Simulation summary

[r2SCAN] Ca4Cd3ZnHf8O24 [Pm]: net magnetization = 0.00 μB/atom
[optB86b-vdW] CsLiAl4Sb2Te4 [C2]: net magnetization = 0.00 μB/atom
[r2SCAN] ScCo4B4 [P4_2/nmc]: net magnetization = 0.00 μB/atom
[r2SCAN] Ti7O6N3 [P-31m] (remark: the magnetic order is undecided): net magnetization = 0.04 μB/atom
[r2SCAN] Ni3Al4O9 [Cm]: net magnetization = 0.00 μB/atom
[r2SCAN+rVV10] gallium oxide (Ga2O3) [C2/m]: net magnetization = 0.00 μB/atom
[r2SCAN] Y3Si2 [Cmmm] (remark: the magnetic order is undecided): net magnetization = 0.20 μB/atom
[r2SCAN+U] ZnFe7O12 [P-1]: net magnetization = 0.20 μB/atom
[r2SCAN+U] Ni6Al2O9 [P-31m]: net magnetization = 0.00 μB/atom
[r2SCAN] strontium zirconium selenide (SrZrSe3) [Pnma]: net magnetization = 0.00 μB/atom
[r2SCAN] Ba2Mg4Ni6Cu3 [R-3m]: net magnetization = 0.00 μB/atom
[r2SCAN] YSc2TlN [P4/mmm]: net magnetization = 0.00 μB/atom
[r2SCAN+rVV10] Ba2NdN2 [P-3m1] (remark: 4f moments left out): net magnetization = 0.00 μB/atom
[r2SCAN] Zn3Be4O7 [Cmc21]: net magnetization = 0.00 μB/atom
[r2SCAN] Ba8Hf3Ta4O24 [I4/mmm]: net magnetization = 0.00 μB/atom
[r2SCAN] SrCa2Al2N4 [Cc]: net magnetization = 0.00 μB/atom